Q: What does PBE give for LiAg3O2 [Ibam] (+1.12% shear strain between [010] and [001])?
A: The harmonic mean of the directional hole effective masses is 0.514 m_e.

Q: What does PBE give for a nanosheet of SnPbSSe (+1.5% biaxial strain in its plane)?
A: The harmonic mean of the directional hole effective masses is 0.231 m_e, the ΔE vs. the undeformed cell is 4.497 meV per atom and the avg. in-plane σ_2D (tension > 0) is 1.020 N/m.

Q: What does PBEsol give for SiGe [C2/c] (at 2 GPa)?
A: The harmonic mean of the directional hole effective masses is 0.155 m_e.

Q: What does PBE give for BAlP2 [P3m1]?
A: The harmonic mean of the directional hole effective masses is 0.410 m_e.

Task: estimate the PBE+D3(BJ) result for ordered Sn0.2Si0.8C [R3m] (+1.5% biaxial strain in the (10-10) plane).
Answer: harmonic mean of the directional hole effective masses 0.575 m_e

Q: What does PBE+D3 give for ordered Mg0.25Cd0.25Zn0.5Te [Pm] (-2.25% biaxial strain in the (001) plane, other dimensions held)?
A: The harmonic mean of the directional hole effective masses is 0.249 m_e.

Q: What does GFN1-xTB (tight binding) give for h-BN [P63/mmc] (+3.6% shear strain between [1-100] and [11-20]) (remark: doubtful)?
A: The harmonic mean of the directional hole effective masses is 1.254 m_e.

Q: What does LDA give for PbGeC2 [P-4m2]?
A: The harmonic mean of the directional hole effective masses is 0.169 m_e, the G_VRH is 94.11 GPa, the Young's modulus (Voigt–Reuss–Hill average) is 228.1 GPa, the C11 is 280.2 GPa and the C12 is 28.56 GPa.

Task: estimate the PBEsol result for ScSi2NbO8 [I-4m2].
Answer: harmonic mean of the directional hole effective masses 2.246 m_e

Q: What does GFN1-xTB (tight binding) give for alpha-Si3N4 (-0.8% uniaxial strain along [0001])?
A: The harmonic mean of the directional hole effective masses is 2.485 m_e, the ΔE vs. the undeformed cell is 0.624 meV per atom and the uniaxial stress (tension positive) is -2.229 GPa.

Q: What does PBEsol give for BiAlO3 [R3m] (+0.5% biaxial strain in the (0001) plane)?
A: The harmonic mean of the directional hole effective masses is 1.380 m_e, the ΔE vs. the undeformed cell is 0.504 meV per atom and the mean in-plane stress (negative in compression) is 1.852 GPa.

Q: What does PBE give for MgIn2SiO6 [P-6m2] (on the lattice of MgIn2GeO6) (remark: doubtful: the gap is so narrow that the bands may be inverted)?
A: The harmonic mean of the directional hole effective masses is 8.751 m_e.

Q: What does vdW-DF-cx give for Li2TiWO6 [R3]?
A: The harmonic mean of the directional hole effective masses is 1.862 m_e.

Q: What does PW91 give for Li3As2SbO6 [C2/m]?
A: The harmonic mean of the directional hole effective masses is 1.442 m_e.

Task: estimate the PBEsol result for Mg3Si2GeN6 [P31m] (remark: doubtful).
Answer: harmonic mean of the directional hole effective masses 0.862 m_e

Task: estimate the PBEsol result for KAgO [I4/mmm] (+1.5% shear strain between [110] and [001]) (remark: doubtful).
Answer: harmonic mean of the directional hole effective masses 3.019 m_e

Q: What does LDA give for YSc2N3 [Cmcm] (-0.75% uniaxial strain along [010])?
A: The harmonic mean of the directional hole effective masses is 0.341 m_e.

Q: What does PBE give for ZrSi2O6 [C222] (remark: doubtful)?
A: The harmonic mean of the directional hole effective masses is 2.026 m_e.

Task: estimate the r²SCAN result for KLaZr2O6 [I-42m] (-1.2% biaxial strain in the (001) plane).
Answer: harmonic mean of the directional hole effective masses 1.339 m_e, ΔE vs. the undeformed cell 3.998 meV per atom and mean in-plane stress (negative in compression) -3.655 GPa

Task: estimate the PBE result for Zn2HfSnO6 [R3] (+4.5% shear strain between [0001] and [11-20]).
Answer: harmonic mean of the directional hole effective masses 2.068 m_e, ΔE vs. the undeformed cell 5.337 meV per atom and stress in shear 3.186 GPa

Task: estimate the GFN1-xTB (tight binding) result for Ti3SiO8 [P2/m] (-2.4% biaxial strain in the (001) plane).
Answer: harmonic mean of the directional hole effective masses 0.975 m_e, ΔE vs. the undeformed cell 10.88 meV per atom and mean in-plane stress (negative in compression) -8.222 GPa

Task: estimate the LDA result for ordered In0.5Al0.5Sb [P3m1].
Answer: harmonic mean of the directional hole effective masses 0.093 m_e, G_VRH 26.37 GPa, Young's modulus (Voigt–Reuss–Hill average) 67.50 GPa, C11 89.44 GPa and C12 35.29 GPa

Task: estimate the GFN1-xTB (tight binding) result for WSe3 [P4/ncc] (remark: doubtful: it relaxed to a cell whose proportions differ from the given one's by over 8%).
Answer: harmonic mean of the directional hole effective masses 1.568 m_e and energy difference ΔE with respect to the P-421m phase -242.1 meV per atom

Task: estimate the PBEsol result for CdSn2O3 [C2/m] (-1.2% uniaxial strain along [010]).
Answer: harmonic mean of the directional hole effective masses 1.677 m_e

Q: What does PBE give for MgZn5O6 [R3] (+2% biaxial strain in the (0001) plane)?
A: The harmonic mean of the directional hole effective masses is 0.609 m_e.

Task: estimate the r2SCAN+D3(BJ)-ATM result for ordered Ge0.5Si2.5N4 [I-4] (remark: doubtful).
Answer: harmonic mean of the directional hole effective masses 1.406 m_e

Task: estimate the PBE result for ordered Mg0.5Zn0.5O [Pmmn] (+3.6% uniaxial strain along [001]).
Answer: harmonic mean of the directional hole effective masses 1.354 m_e, ΔE vs. the undeformed cell 8.202 meV per atom and uniaxial stress (tension positive) 7.319 GPa

Q: What does LDA give for InAl4BN6 [P3m1]?
A: The harmonic mean of the directional hole effective masses is 0.743 m_e.

Task: estimate the vdW-DF2 result for GaAl2BAs4 [P3m1] (remark: doubtful: the gap is so narrow that the bands may be inverted).
Answer: harmonic mean of the directional hole effective masses 0.154 m_e

Task: estimate the PBEsol result for KSrZrNbO6 [F-43m] (remark: doubtful).
Answer: harmonic mean of the directional hole effective masses 1.376 m_e

Task: estimate the optB88-vdW result for AgCuBr2 [P3m1].
Answer: harmonic mean of the directional hole effective masses 0.692 m_e

Task: estimate the PBEsol result for orthorhombic MgSiN2 [Pna21] (-2% biaxial strain in the (100) plane).
Answer: harmonic mean of the directional hole effective masses 1.367 m_e, ΔE vs. the undeformed cell 9.560 meV per atom and mean in-plane stress (negative in compression) -7.136 GPa